Formula & Symmetry & Method & Result \\
\hline
scheelite-type BaWO₄ & - & r2SCAN+rVV10 & electrons' distance to the next band at their edge 0.00 eV; holes' least distance to the next band, among the states near their edge 0.00 eV; hole mass in the lightest direction 3.39 mₑ; hole mass in the heaviest direction 9.06 mₑ; distance from the holes' edge to the other spin's 0.00 eV; holes' distance to the next band at their edge 0.00 eV \\
tetragonal ordered Mg₀.₅Zn₀.₅S & P-4m2 & r2SCAN meta-GGA & electrons' distance to the next band at their edge 0.72 eV; holes' least distance to the next band, among the states near their edge 0.00 eV; hole mass in the lightest direction 1.08 mₑ; hole mass in the heaviest direction 1.26 mₑ; distance from the holes' edge to the other spin's 0.00 eV; holes' distance to the next band at their edge 0.00 eV \\
orthorhombic BaY₂S₄ & Pnma & r2SCAN meta-GGA & electrons' distance to the next band at their edge 0.58 eV; holes' least distance to the next band, among the states near their edge 0.00 eV; hole mass in the lightest direction 0.51 mₑ; hole mass in the heaviest direction 2.50 mₑ; distance from the holes' edge to the other spin's 0.00 eV; holes' distance to the next band at their edge 0.15 eV \\
α-SnWO₄ & - & r2SCAN+rVV10 & electrons' distance to the next band at their edge 0.05 eV; holes' least distance to the next band, among the states near their edge 0.00 eV; hole mass in the lightest direction 1.82 mₑ; hole mass in the heaviest direction 3.74 mₑ; distance from the holes' edge to the other spin's 0.00 eV; holes' distance to the next band at their edge 0.21 eV \\
hafnon (HfSiO₄) & - & r2SCAN+rVV10 & electrons' distance to the next band at their edge 0.07 eV; holes' least distance to the next band, among the states near their edge 0.17 eV; hole mass in the lightest direction 1.82 mₑ; hole mass in the heaviest direction 6.06 mₑ; distance from the holes' edge to the other spin's 0.00 eV; holes' distance to the next band at their edge 0.56 eV \\
rhombohedral SrZrN₂ & R-3m & r2SCAN meta-GGA & electrons' distance to the next band at their edge 4.46 eV; holes' least distance to the next band, among the states near their edge 0.00 eV; hole mass in the lightest direction 0.44 mₑ; hole mass in the heaviest direction 1.10 mₑ; distance from the holes' edge to the other spin's 0.00 eV; holes' distance to the next band at their edge 0.00 eV \\
orthorhombic Ba₂Y₂O₅ & Pbam & r2SCAN meta-GGA & electrons' distance to the next band at their edge 0.56 eV; holes' least distance to the next band, among the states near their edge 0.00 eV; hole mass in the lightest direction 4.13 mₑ; distance from the holes' edge to the other spin's 0.00 eV; holes' distance to the next band at their edge 0.00 eV \\
tetragonal CdBeO₂ & I-42d & r2SCAN+rVV10 & electrons' distance to the next band at their edge 4.26 eV; holes' least distance to the next band, among the states near their edge 0.01 eV; hole mass in the lightest direction 2.16 mₑ; hole mass in the heaviest direction 5.92 mₑ; distance from the holes' edge to the other spin's 0.00 eV; holes' distance to the next band at their edge 0.31 eV \\
cubic BaSrInSbO₆ & F-43m & r2SCAN meta-GGA & electrons' distance to the next band at their edge 3.78 eV; holes' least distance to the next band, among the states near their edge 0.00 eV; hole mass in the lightest direction 2.02 mₑ; hole mass in the heaviest direction 2.02 mₑ; distance from the holes' edge to the other spin's 0.00 eV; holes' distance to the next band at their edge 0.00 eV \\
spinel ZnGa₂O₄ & - & r2SCAN+rVV10 & electrons' distance to the next band at their edge 3.58 eV; holes' least distance to the next band, among the states near their edge 0.00 eV; hole mass in the lightest direction 2.05 mₑ; hole mass in the heaviest direction 2.05 mₑ; distance from the holes' edge to the other spin's 0.00 eV; holes' distance to the next band at their edge 0.38 eV \\
tetragonal Sr₂CaTi₃O₉ & P4/mmm & r2SCAN+rVV10 & electrons' distance to the next band at their edge 0.00 eV; holes' least distance to the next band, among the states near their edge 0.00 eV; hole mass in the lightest direction 1.84 mₑ; hole mass in the heaviest direction 1.87 mₑ; distance from the holes' edge to the other spin's 0.00 eV; holes' distance to the next band at their edge 0.00 eV \\
Sr3MoO6 & R-3 & r2SCAN+rVV10 & electrons' distance to the next band at their edge 0.20 eV; holes' least distance to the next band, among the states near their edge 0.00 eV; hole mass in the lightest direction 5.24 mₑ; hole mass in the heaviest direction 7.01 mₑ; distance from the holes' edge to the other spin's 0.00 eV; holes' distance to the next band at their edge 0.08 eV \\
monoclinic Ca₂ZnS₃ & Cc & r2SCAN+rVV10 & electrons' distance to the next band at their edge 0.06 eV; holes' least distance to the next band, among the states near their edge 0.06 eV; hole mass in the lightest direction 0.55 mₑ; hole mass in the heaviest direction 1.57 mₑ; distance from the holes' edge to the other spin's 0.00 eV; holes' distance to the next band at their edge 0.13 eV \\
Sc3GaO6 & R-3 & r2SCAN+rVV10 & electrons' distance to the next band at their edge 0.29 eV; holes' least distance to the next band, among the states near their edge 0.00 eV; hole mass in the lightest direction 3.16 mₑ; hole mass in the heaviest direction 4.35 mₑ; distance from the holes' edge to the other spin's 0.00 eV; holes' distance to the next band at their edge 0.20 eV \\
tetragonal Cu₂ZnSnS₄ & I-42m & r2SCAN+rVV10 & electrons' distance to the next band at their edge 1.71 eV; holes' least distance to the next band, among the states near their edge 0.00 eV; hole mass in the lightest direction 0.67 mₑ; hole mass in the heaviest direction 0.91 mₑ; distance from the holes' edge to the other spin's 0.00 eV; holes' distance to the next band at their edge 0.00 eV \\
In2Si2O7 & C2/m & r2SCAN+rVV10 & electrons' distance to the next band at their edge 3.61 eV; holes' least distance to the next band, among the states near their edge 0.00 eV; hole mass in the lightest direction 2.49 mₑ; hole mass in the heaviest direction 16.04 mₑ; distance from the holes' edge to the other spin's 0.00 eV; holes' distance to the next band at their edge 0.41 eV \\
wurtzite-stannite Cu₂MgSiSe₄ & - & r2SCAN+rVV10 & electrons' distance to the next band at their edge 0.65 eV; holes' least distance to the next band, among the states near their edge 0.12 eV; hole mass in the lightest direction 0.40 mₑ; hole mass in the heaviest direction 2.76 mₑ; distance from the holes' edge to the other spin's 0.00 eV; holes' distance to the next band at their edge 0.20 eV \\
Ba3SrMg2Si4O14 & Cm & r2SCAN+rVV10 & electrons' distance to the next band at their edge 1.09 eV; holes' least distance to the next band, among the states near their edge 0.00 eV; hole mass in the lightest direction 3.32 mₑ; hole mass in the heaviest direction 26.63 mₑ; distance from the holes' edge to the other spin's 0.00 eV; holes' distance to the next band at their edge 0.06 eV \\
half-Heusler ScPtSb & - & r2SCAN+rVV10 & electrons' distance to the next band at their edge 0.79 eV; holes' least distance to the next band, among the states near their edge 0.00 eV; hole mass in the lightest direction 0.35 mₑ; hole mass in the heaviest direction 0.35 mₑ; distance from the holes' edge to the other spin's 0.00 eV; holes' distance to the next band at their edge 0.00 eV \\
orthorhombic La₄O₄Se₃ & Amm2 & r2SCAN meta-GGA & electrons' distance to the next band at their edge 1.47 eV; holes' least distance to the next band, among the states near their edge 0.10 eV; hole mass in the lightest direction 0.13 mₑ; hole mass in the heaviest direction 24.21 mₑ; distance from the holes' edge to the other spin's 0.00 eV; holes' distance to the next band at their edge 0.96 eV \\
monoclinic Mg₂CdS₃ & Cc & r2SCAN+rVV10 & electrons' distance to the next band at their edge 1.55 eV; holes' least distance to the next band, among the states near their edge 0.00 eV; hole mass in the lightest direction 0.80 mₑ; hole mass in the heaviest direction 2.94 mₑ; distance from the holes' edge to the other spin's 0.00 eV; holes' distance to the next band at their edge 0.02 eV \\
La3YO6 & Ia-3 & r2SCAN meta-GGA & electrons' distance to the next band at their edge 0.82 eV; holes' least distance to the next band, among the states near their edge 0.12 eV; hole mass in the lightest direction 1.95 mₑ; hole mass in the heaviest direction 1.95 mₑ; distance from the holes' edge to the other spin's 0.00 eV; holes' distance to the next band at their edge 0.23 eV \\
Sr3Be2O5 & P21/c & r2SCAN+rVV10 & electrons' distance to the next band at their edge 0.56 eV; holes' least distance to the next band, among the states near their edge 0.03 eV; hole mass in the lightest direction 1.40 mₑ; hole mass in the heaviest direction 6.35 mₑ; distance from the holes' edge to the other spin's 0.00 eV; holes' distance to the next band at their edge 0.13 eV \\
scheelite-type SrMoO₄ & I4₁/a & r2SCAN+rVV10 & electrons' distance to the next band at their edge 0.30 eV; holes' least distance to the next band, among the states near their edge 0.00 eV; hole mass in the lightest direction 2.50 mₑ; hole mass in the heaviest direction 13.25 mₑ; distance from the holes' edge to the other spin's 0.00 eV; holes' distance to the next band at their edge 0.00 eV \\